Crystal  Space group  System  Method  Remark  Result  experiment
wurtzite BeO  P6₃mc, No. 186  -  r2SCAN+rVV10  -  bulk modulus B 228 GPa  bulk modulus = 224 GPa (polycrystal, 293 K)
cubic CuAg₃TeS (301)  I2₁3, No. 199  -  r2SCAN+rVV10  -  E_surf 0.55 J/m^2  -
trigonal TiBeN₂  P3m1, No. 156  -  r2SCAN meta-GGA  -  E_f -1.43 eV atom⁻¹  -
Sr3As2  Cmcm  no spin  r2SCAN meta-GGA  -  volumetric mass density 4.02 g/cm^3; cohesive energy 3.52 eV atom⁻¹  -
monoclinic AlBN₂  P2₁, No. 4  -  r2SCAN meta-GGA  -  E_f -1.45 eV atom⁻¹  -
SO  R-3  -  r2SCAN+rVV10  -  volumetric mass density 1.91 g/cm^3; E_compound − E_competing phases 54 meV per atom; cohesive energy 3.71 eV atom⁻¹  -
CuVMoI6  Fdd2  -  r2SCAN+U+rVV10  -  volumetric mass density 5.16 g/cm^3; E_compound − E_competing phases 67 meV per atom  -
ZrMnFe  P-4m2  -  PBEsol+DMFT at 600 K with a fixed double counting  -  proportion of states on the magnetic ions at the poorer edge of the DMFT band gap, defined as 0 if the gap is absent or set by a broad band 0.00 %  -
monoclinic Cu₂AgSe₂  P2₁/m, No. 11  -  r2SCAN+rVV10  -  average volume per atom 18.5 Å³ per atom  -
trigonal In₅Gd₃O₁₂  P31m, No. 157  -  HSE06 hybrid DFT  -  computed bandgap energy 2.80 eV  -
V3Mn20C6  I4/mmm  -  r2SCAN meta-GGA  -  modulus of rigidity 103 GPa; tensile modulus 245 GPa  -
Cs3LiSr6Si16  I-42d  (100) surface  r2SCAN meta-GGA  perhaps lowered by a distortion  E_surf 0.39 J/m^2  -